Ba<sub>2</sub>MgCu<sub>2</sub> (space group P4/mbm), neutral Ba vacancy defect, 40-atom cell
functional: GGA-PBEsol
DOS within ~0.4 eV of E<sub>F</sub>: 0.650 states/eV per atom

MgRhIn<sub>2</sub> (space group Cmcm)
functional: GGA-PBEsol
Debye characteristic temperature from elastic data: 191.5 K

GaAl<sub>2</sub>N<sub>2</sub>As (space group P3m1), Al-site Cd (site 3 of 4), 1 in 16
functional: HSE
remark: doubtful: it includes the strain energy of another functional's geometry
substitution energy: 2.00 eV

SrMn<sub>2</sub>Sb<sub>2</sub> (space group P-3m1), Sb-site S, 1 in 12
functional: GAM
remark: doubtful: it includes the strain energy of another functional's geometry
substitution energy: -0.55 eV

(100) PtIn<sub>5</sub> surface (space group P2<sub>1</sub>/m), 8.3 Å film
functional: HSE
remark: doubtful: it includes the strain energy of another functional's geometry
surface energy γ: 0.58 J/m²

TaNbI<sub>6</sub>Br<sub>2</sub> (space group C2)
functional: r2SCAN+rVV10
heat of formation: -0.96 eV/atom

SnSiGe<sub>2</sub>C<sub>4</sub> (space group I2<sub>1</sub>2<sub>1</sub>2<sub>1</sub>)
functional: PET-OMat-S (machine-learned potential)
mixing energy relative to SiGeC<sub>2</sub> and SnGeC<sub>2</sub> in the P-4m2 structure: 7.654 meV per atom

Zr3V2C5 (space group R-3m), Ti substituting for Zr (site 2 of 2), 1 in 12
functional: MACE-MPA-0 (machine-learned potential)
substitution energy: -0.02 eV

(100) In<sub>3</sub>AsSSe<sub>2</sub> surface (space group Pmn2<sub>1</sub>), 10.3 Å film
functional: HSE
mean nearest-neighbour (NN) spacing: 2.509 Å
slab thickness between the outermost nuclei: 10.47 Å
shortest nearest-neighbor distance: 2.378 Å

YRhAl5 (space group P4/mmm), neutral Rh vacancy, 56-atom cell
functional: HSE
remark: doubtful
DOS within ~0.4 eV of E<sub>F</sub>: 0.218 states/eV per atom

LaYIrGa, (010) thin film, about 10 Å thick (on the ordered crystal's own axes)
functional: HSE
DOS within ~0.2 eV of E<sub>F</sub>: 0.569 states/eV per atom

(100) Ca<sub>2</sub>Al<sub>3</sub> surface (space group Fdd2), 7.6 Å film
functional: LDA
work function Φ: 3.24 eV

Sr<sub>3</sub>MgAl<sub>8</sub> (space group R3m), Al-site Tl (site 2 of 4), 1 in 32
functional: OFR2
remark: doubtful: it includes the strain energy of another functional's geometry
substitution energy: 0.20 eV

HfZrBr4Cl2 (space group C2)
functional: rev-vdW-DF2
remark: doubtful
DOS within ~0.4 eV of E<sub>F</sub>: 0.593 states/eV per atom

trigonal BaSi2 (space group P-3m1), Na substituting for Ba, 11.1% Na
functional: HSE
DOS within ~0.4 eV of E<sub>F</sub>: 0.207 states/eV per atom

SrAuCuGe<sub>2</sub> (space group I-4m2), Ge-site Al, 1 in 10
functional: PET-MAD-S 1.6 (machine-learned potential)
substitution energy: -0.05 eV